Calculated properties

Crystal & Space group & System & Method & Nearest-neighbour Ar–Te distance, charge state 0 [angstrom] \\
\hline
rhombohedral Bi2Te3 & R-3m & interstitial Ar & DD-RSH-CAM & 3.16 \\